Simulation summary

Within HSE06, monoclinic Ag₂ZnSiTeS₃ (space group Cm) (temperature: 300) is found to have a BTE-predicted c-direction phonon thermal conductivity κ_ph at 300 K in HSE06 of 0.85 W m-1 K-1. Within r2SCAN+rVV10, harmonic, orthorhombic Y₂Sn₃Sb (space group Amm2) (element: Sn) is found to have a one-dimensional root-mean-square displacement of tin at 298 K from dispersion-corrected r2SCAN of 0.0964 Å. Within r2SCAN, trigonal LiSbTeO₆ (space group P3̄1c) is found to have a shear elastic modulus of 34 GPa and a tensile modulus of 87 GPa. Within HSE06, hexagonal ScAlCO (space group P6₃mc) (remark: without LO-TO splitting) is found to have a maximum zone-center phonon frequency (no LO-TO splitting) of 834 1/cm.